At the r²SCAN level, In<sub>5</sub>N<sub>2</sub>Sb<sub>3</sub> (space group No. 44) shows a D(E) averaged from about 0.2 eV below to about 0.2 eV above E<sub>F</sub> of 0.118 states/eV per atom.

At the r²SCAN level, Ti6Cd2P (space group P-62m) shows a D(E) averaged from about 0.2 eV below to about 0.2 eV above E<sub>F</sub> of 1.227 states/eV per atom.